First-principles data

crystal & system & theory & remark & ⁷¹Ga QCC (C_Q) [MHz] \\
\hline
amorphous InGaZnO4 & Ga atom (bonded to 4 O; 2.81 Å from the defect) at interstitial H (charge +1; as a hydroxyl; nearest metals Zn at 2.3 Å, Zn at 2.6 Å, Zn at 2.6 Å, Zn at 2.7 Å and Ga at 2.8 Å) & LAK on r2SCAN geometries & such values missed their lab check; a learned potential made the glass & 10.0 \\